First-principles data

revPBE+D3(BJ) run on Al4P2AsSb in R3m, rhombohedral, (11-20) slab, film 10.0 angstroms in thickness finished: theoretical minimum direct energy gap = 0.794 eV
PBE run on Mg3ZnIn2 in P-62m finished: bulk modulus B0 = 40 GPa
PBE0@PBE run on BaGa2As2 in P2_1/c, monoclinic, (010) slab, film 15.2 angstroms in thickness finished: theoretical minimum direct energy gap = 1.886 eV
MACE-MPA-0 (machine-learned potential) run on Al2AsN in Cm, monoclinic, (010) slab, film 8.9 angstroms in thickness finished: surface energy = 0.53 J/m2